clean Ge(100) surface in the p(2×2) buckled-dimer reconstruction, etch step (*Ge)2(*GeI)GeI → the surface without it + GeI2(g) (GeI2 leaving, with its neighbour's I; once the site has reacted with 1 I2), 1.28 nm² cell
functional: r2SCAN+rVV10
remark: for the first to leave a perfect terrace; its electronic state is in doubt
zero-point contribution to ΔE_rxn to the separated products: -0.07 eV

Si(100)-(2×1) surface with every surface dimer terminated by one F per atom, etch step (*Si)SnF3 + F(g) → *Si• + SnF4(g) (F• breaking the last Sn-Si back bond, from the Sn side; once the site has reacted with 2 F2; Sn in place of the reacting Si atom), 1.18 nm² cell
functional: r2SCAN+rVV10
zero-point correction to ΔEr, non-interacting reactants to non-interacting products: 0.03 eV